DFT results

Within r2SCAN, cubic TiCrIrZn (F4̄3m) is found to have a lowest zone-centre optic mode frequency (negative when imaginary) of 178.2 cm⁻¹.
Zr2Ge (P-62m) was studied in PET-OMAD-S (machine-learned potential), where its lowest zone-centre optic mode frequency (negative when imaginary) equals 79.25 cm⁻¹.
Within SevenNet-l3i5 (machine-learned potential), monoclinic Au₂Ag₃Zn₆ (C2/m) is found to have a lowest zone-centre optic mode frequency (negative when imaginary) of 22.33 cm⁻¹.
monoclinic Ba₂Hf₃O₈ (C2/m) was studied in SevenNet-0 (machine-learned potential), where its lowest zone-centre optic mode frequency (negative when imaginary) equals 77.74 cm⁻¹.